Computed values

formula	symmetry	system	functional	remark	result
CoMo₄Ta₅	P4/mmm	(110) slab, film thickness 6.8 Å	HSE06	-	density of states within about 0.2 eV of the Fermi level 0.658 states/eV per atom; spin polarisation near the Fermi level -13.71 %; largest spin moment on one atom 1.879 μB
D022 NbPd₃	-	Li on the Pd site (site 2 of 2), 1-in-27 replacement	PBEsol	-	density of states within about 0.4 eV of the Fermi level 0.503 states/eV per atom
BaPt2GeBi	P21/m	-	PET-MAD-S 1.6 (machine-learned potential)	-	volume 24 Å³ per atom
Ag₅Mg₆Sn	Immm	As on the Sn site, 1-in-4 replacement	PBEsol	-	density of states within about 0.4 eV of the Fermi level 0.279 states/eV per atom
Au₄Cu₅Zn	C2/m	(110) slab, film thickness 11.2 Å	r2SCAN	-	work function 4.7 eV
ordered Cd₀.₂Zn₀.₈S₀.₈Se₀.₂	I4̄m2	(100) slab, film thickness 3.9 Å	HSE06	-	ionization potential 6.5 eV
Ca₃In₂Mg₂	Immm	(001) slab, film thickness 10.5 Å	r2SCAN	-	density of states within about 0.2 eV of the Fermi level 0.550 states/eV per atom
Ba₂CuO₃	Immm	La on the Ba site, 1-in-10 replacement	r2SCAN	doubtful: the average over energy may be far from the value at the Fermi level itself, and can even change the other way	density of states within about 0.4 eV of the Fermi level 0.159 states/eV per atom
MgSSe₂Zn₂	Imm2	(010) slab, film thickness 10.0 Å	HSE06	-	electron affinity 3.4 eV
AuSnZr₆	Pm3̄	neutral Sn antisite on the Zr site, 32-atom supercell, elemental reference states	r²SCAN+SOC	doubtful: it includes the strain energy of another functional's geometry	defect formation energy 0.4 eV
Au₃Sb₂	R3̄m	Pb on the Sb site, 1-in-14 replacement	r2SCAN	-	lattice constant a 4.017 Å; lattice constant c 24.23 Å; mean distance from the doped site to its 6 nearest neighbours 2.928 Å; change in volume per atom 0.592 %
Ag₂GeTe₃	Cmc2₁	-	PBEsol	-	volume 30 Å³ per atom
Cu₃Ni₄Pd	P2/c	Au on the Cu site (site 1 of 2), 1-in-12 replacement	r²SCAN+rVV10	-	density of states within about 0.4 eV of the Fermi level 0.849 states/eV per atom; spin polarisation near the Fermi level -62.19 %; net spin moment of the cell 11.43 μB; largest spin moment on one atom 0.776 μB
Co₇V₃	C2/m	(100) slab, film thickness 6.2 Å	LDA	doubtful	work function 3.8 eV
MgHg3S4	P-43m	-	MVS	-	hole mass (harmonic mean over directions) 0.408 m_e
NiS₂	Pnnm	(100) slab, film thickness 18.1 Å	r2SCAN	-	surface energy 0.6 J/m²